Simulation summary

Al2ZnCu4Sc (space group P4/mmm), neutral Cu on the Sc site (CuSc), supercell size: 32 atoms, reference: pure elements | HSE (remark: doubtful: it includes the strain energy of another functional's geometry) | E_f 1.0 eV
InMg2SbN4 (space group Pmn21), Na on the Mg site (NaMg), 1-in-16 replacement | HSE | calculated electronic gap between occupied and empty levels 1.231 eV | net spin magnetization integrated over the cell 1 μ_B | maximum atom-resolved spin moment 0.689 μ_B